{"compound": "amorphous In-Ga-Zn oxide (In:Ga:Zn = 2:1:3)", "system": "Ga atom (bonded to 4 O; 3.62 Å from the defect) at an O vacancy holding one H (charge +1; as H on metal; the missing O was bonded to 1 In, 1 Ga and 2 Zn; nearest metals Zn at 1.8 Å, Zn at 1.9 Å, In at 2.2 Å, Ga at 2.3 Å and Zn at 3.4 Å)", "method": "r²SCAN", "remark": "not checked against measurements; a learned potential made the glass; without the cell's charged background, about 0.2 eV higher per unit of positive charge; with the core hole its sign may differ", "initial-state chemical shift of the Ga 1s binding energy from its mean in the defect-free film [eV]": -0.39, "initial-state Ga 1s core-level binding energy shift relative to the same atom in the defect-free structure [eV]": 0.07}